formula, symmetry, system, theory, result
n = 3 Ruddlesden–Popper Sr4Ti3O10, -, Ni in an interstitial position (Ni(i)), "the study of a defect (r2SCAN, against HSE06's band edges, with one trapped carrier's self-interaction removed)", defect formation enthalpy at mid-gap EF under the growth conditions most favourable to the defect 1.09 eV; interstitial formation energy at mid-gap (elemental reference) 1.09 eV
Sr3MoO6, R-3, Ca on Sr's site, "the study of a defect (r2SCAN, against HSE06's band edges)", defect formation enthalpy at mid-gap EF under the growth conditions most favourable to the defect 0.63 eV
YScO3, Ibca, Ni in an interstitial position (Ni(i)), "the study of a defect (r2SCAN, against HSE06's band edges)", defect formation enthalpy at mid-gap EF under the growth conditions most favourable to the defect 2.30 eV; interstitial formation energy at mid-gap (elemental reference) 2.30 eV
AgPS, Pnma, Cl in an interstitial position (Cl(i)), "the study of a defect (r2SCAN, against HSE06's band edges)", defect formation enthalpy at mid-gap EF under the growth conditions most favourable to the defect 2.09 eV; interstitial formation energy at mid-gap (elemental reference) 0.73 eV
Ag2HgSiTe4, I-42m, interstitial H, "the study of a defect (r2SCAN, against HSE06's band edges)", defect formation enthalpy at mid-gap EF under the growth conditions most favourable to the defect 1.40 eV
CuAu-ordered InAlAs2, P-4m2, Zn on In's site, "the study of a defect (r2SCAN+rVV10, against HSE06's band edges)", defect formation enthalpy at mid-gap EF under the growth conditions most favourable to the defect -0.03 eV
BaTe2O6, Cmcm, Zr at the Te position (ZrTe), "the study of a defect (r2SCAN, against HSE06's band edges, with one trapped carrier's self-interaction removed)", "defect formation enthalpy at mid-gap EF under the growth conditions most favourable to the defect 1.21 eV; formation energy of the defect on its preferred site (Fermi level at midgap, most favourable chemical potentials) 1.21 eV"
ordered Ga0.125Al0.875N, Cm, Mg at the Al position (MgAl), "the study of a defect (r2SCAN, against HSE06's band edges, with one trapped carrier's self-interaction removed)", defect formation enthalpy at mid-gap EF under the growth conditions most favourable to the defect 0.53 eV
ZrRhSb, F-43m, interstitial H, "the study of a defect (r2SCAN+rVV10, against HSE06's band edges)", defect formation enthalpy at mid-gap EF under the growth conditions most favourable to the defect 1.68 eV
MoS2, P6_3/mmc, Re at the Mo position (ReMo), "the study of a defect (r2SCAN+rVV10, against HSE06's band edges)", defect formation enthalpy at mid-gap EF under the growth conditions most favourable to the defect 0.72 eV
orthorhombic CaZrO3, -, Co in an interstitial position (Co(i)), "the study of a defect (r2SCAN, against HSE06's band edges)", defect formation enthalpy at mid-gap EF under the growth conditions most favourable to the defect 2.73 eV; interstitial formation energy at mid-gap (elemental reference) 2.73 eV
Al2SiTe, I-42d, Co at the Al position (CoAl), "the study of a defect (r2SCAN, against HSE06's band edges)", defect formation enthalpy at mid-gap EF under the growth conditions most favourable to the defect 3.14 eV
2H-SiC, -, Ti at the Si position (TiSi), "the study of a defect (r2SCAN, against HSE06's band edges)", defect formation enthalpy at mid-gap EF under the growth conditions most favourable to the defect 2.31 eV
cubic BP, -, Co at the B position (CoB), "the study of a defect (r2SCAN, against HSE06's band edges)", defect formation enthalpy at mid-gap EF under the growth conditions most favourable to the defect 2.75 eV
Ba2Si5N8, Pmn21, interstitial Na, "the study of a defect (r2SCAN, against HSE06's band edges, with one trapped carrier's self-interaction removed)", defect formation enthalpy at mid-gap EF under the growth conditions most favourable to the defect 2.00 eV; interstitial formation energy at mid-gap (elemental reference) 1.84 eV
Y3Si6N11, P4bm, Li in an interstitial position (Li(i)), "the study of a defect (r2SCAN, against HSE06's band edges)", defect formation enthalpy at mid-gap EF under the growth conditions most favourable to the defect -0.27 eV; interstitial formation energy at mid-gap (elemental reference) -1.14 eV